Simulation summary

Task: estimate the ωB97M-V//r2SCAN+rVV10 result for the reaction [C6H13S]* + Hf(NMe2)4 → NMe2* + [C6H13S]Hf(NMe2)3 (Hf(NMe2)4 = tetrakis(dimethylamido)hafnium) at a full inhibitor layer of hexanethiol (bound by HexSH + OH* → C6H13S* + H2O; 4.2 per nm²), less one molecule per cell, on amorphous HfO2 with 6.7 OH per nm² (1.19 nm² cell) (remark: not checked against measurements; from a constrained structure, not a true saddle; one patch of a glass that a learned potential made; the constraint may raise the top).
Answer: apparent barrier (transition state vs. separated reactants) -0.10 eV and reaction barrier from the adsorbed state 0.81 eV

Task: estimate the r2SCAN+rVV10 result for the reaction O-H* + HfCl4 → O-HfCl3* + HCl at a full inhibitor layer of acetic acid (bound by AcOH + OH* → C2H3O2* + H2O; 3.4 per nm²), less one molecule per cell, on amorphous SiO₂ with 4.1 OH per 100 Å² of surface (surface cell area 1.45 nm²) (remark: not checked against measurements; one patch of a glass that a learned potential made; the slab has a lower form).
Answer: apparent barrier (transition state vs. separated reactants) -0.50 eV, reaction barrier from the adsorbed state 0.77 eV, ΔETS, inhibited minus uninhibited surface, each at its best site 0.23 eV, energy of the adsorbed products relative to the separated reactants -0.75 eV and reaction energy to the fully separated products, referenced to the separated reactants -0.47 eV

Q: What does ωB97M-V//r2SCAN+rVV10 give for the reaction [C2H3O2]* + Mo(NtBu)2(NMe2)2 → NMe2* + [C2H3O2]Mo(NtBu)2(NMe2) (Mo(NtBu)2(NMe2)2 = bis(tert-butylimido)bis(dimethylamido)molybdenum) at a full inhibitor layer of acetic acid (bound by AcOH + NH2* → C2H3O2* + NH3; 4.3 per nm²), less one molecule per cell, on amorphous Si₃N₄ with surface densities of 4.3 NH₂ and 4.3 NH per nm² (surface cell area 1.16 nm²) (remark: not checked against measurements; an unconfirmed saddle; its edge-sharing tetrahedra may be unusually reactive; one patch of a glass that a learned potential made; the slab has a lower form)?
A: The apparent barrier (transition state vs. separated reactants) is 1.02 eV and the reaction barrier from the adsorbed state is 2.13 eV.

Q: What does rev-vdW-DF2//r2SCAN+rVV10 give for the reaction [C7H5O]* + Mo(CO)6 → [C7H5O]Mo(CO)5* + CO at a full inhibitor layer of benzaldehyde (bound by benzaldehyde → C7H5O* + ½ H2; 2.0 per nm²) on bare W(110) surface (surface cell area 1.48 nm²) (remark: not checked against measurements)?
A: The apparent barrier (transition state vs. separated reactants) is 0.97 eV, the reaction barrier from the adsorbed state is 1.35 eV, the energy of the adsorbed products relative to the separated reactants is 0.31 eV and the reaction energy to the fully separated products, referenced to the separated reactants is 0.47 eV.

Task: estimate the r2SCAN+rVV10 result for the reaction Ru(dmbd)(CO)3 → Ru(dmbd)(CO)2* + CO* (Ru(dmbd)(CO)3 = tricarbonyl(2,3-dimethylbutadiene)ruthenium) at a full inhibitor layer of ethanol (bound by EtOH → C2H5O* + ½ H2; 6.7 per nm²), less one molecule per cell, on clean (100)-oriented TiN surface (surface cell area 1.78 nm²) (remark: not checked against measurements).
Answer: apparent barrier (transition state vs. separated reactants) 1.17 eV, ΔETS, inhibited minus uninhibited surface, each at its best site 2.16 eV and energy of the adsorbed products relative to the separated reactants 0.27 eV

Task: estimate the optB88-vdW//r2SCAN+rVV10 result for the reaction HfCp(NMe2)3 → C11H22HfN3* + H* (by C-H scission; HfCp(NMe2)3 = (cyclopentadienyl)tris(dimethylamido)hafnium) at a full inhibitor layer of 3-hexyne (bound by hexyne → C6H9* + ½ H2; 3.2 per nm²) on bare Ru(0001) (1.57 nm² cell) (remark: not checked against measurements).
Answer: apparent barrier (transition state vs. separated reactants) 1.04 eV, reaction barrier from the adsorbed state 2.07 eV and ΔETS, inhibited minus uninhibited surface, each at its best site 3.21 eV

Q: What does r2SCAN+rVV10 give for the reaction [C5H7O2]* + Mo(C6H6)2 → [C5H7O2]Mo(C6H6)* + C6H6 at a full inhibitor layer of acetylacetone (enol) (bound by Hacac + OH* → C5H7O2* + H2O; 3.6 per nm²), less one molecule per cell, on amorphous Al₂O₃ with 7.2 OH per 100 Å² of surface (surface cell area 1.11 nm²) (remark: not checked against measurements; a lower path may exist; a structure isn't fully relaxed; an unconfirmed saddle; one patch of a glass that a learned potential made; the slab has a lower form)?
A: The apparent barrier (transition state vs. separated reactants) is 1.77 eV.